Simulation summary

We ran r²SCAN ΔSCF on r²SCAN+rVV10 geometries on a surface Zn atom (bonded to 4 O; 1.5 Å below the adsorbate-free surface's top heavy atom) beside the adsorbed product of the step O-H* + O-Mg(C5H5)* → (O)2Mg* + CpH (earlier: MgCp2 binds at O-H and loses Cp as CpH) on amorphous InGaZnO4 with a surface OH density of 6.9 nm⁻² (surface coverage 0.86 nm⁻²) (remark: its lab check passed, but had no case like this; one small patch, and a learned potential made the glass; the surface is metastable, as it has a lower form; the product may have lower forms) and found that its core-level Zn 2p3/2 binding-energy shift (relative to the substrate's own line) is 0.10 eV, its initial-state part of the Zn 2p3/2 shift (relative to the substrate's own line) is -0.15 eV and its final-state (screening) part of the Zn 2p3/2 shift (relative to the substrate's own line) is 0.25 eV.